Computed values

With vdW-DF3-opt2, we obtain for the (10-10) face of trigonal PbAl2ZrO6 (P-3m1) (thickness t = 11.9 Å) an ionization potential (IP) of 5.22 eV.

Calculations on the (001) face of monoclinic ordered RuGe0.5Si0.5 (P21) (thickness t = 9.5 Å) with LAK yield an ionization potential (IP) of 4.53 eV.

With BEEF-vdW, we obtain for the (010) face of monoclinic CsSnF2Br (Cm) (thickness t = 3.6 Å) an ionization potential (IP) of 5.83 eV.

Calculations on a freestanding sheet of monoclinic diarsenic trioxide (As2O3) (P21) (1L nanosheet) with rVV10 yield an ionization potential (IP) of 6.24 eV.

Calculations on the (100) face of tetragonal ordered In0.4Ga0.6P (I-4m2) (thickness t = 7.9 Å) with DFT-HSE06 yield an ionization potential (IP) of 5.65 eV.

Calculations on a sheet of TiSn2S6 with DFT-r2SCAN yield an ionization potential (IP) of 7.08 eV.

With r2SCAN+D3(BJ), we obtain for a freestanding sheet of rhombohedral Po3Bi2 (R-3m) (1L nanosheet) an ionization potential (IP) of 5.06 eV.

With r2SCAN+rVV10, we obtain for the (10-10) surface of Sr2CdO3 (P-3m1) (9.2 Å film) an ionization potential (IP) of 4.08 eV.

Calculations on a freestanding sheet of ordered Sb2Se1.5Te1.5 with DFT-PBEsol (remark: doubtful) yield an ionization potential (IP) of 5.13 eV.

With rVV10, we obtain for a freestanding sheet of orthorhombic MoSeTe (Imm2) (2 layers thick) an ionization potential (IP) of 5.04 eV.

With r2SCAN+SOC, we obtain for neutral antisite S on the W sublattice in a sheet of ordered W0.5Mo0.5S1.5Se0.5 (36-atom supercell) (remark: doubtful) an ionization potential (IP) of 5.58 eV.

Calculations on a (010)-oriented film of CaPb2Te3 (~10 Å thick) with WC yield an ionization potential (IP) of 4.47 eV.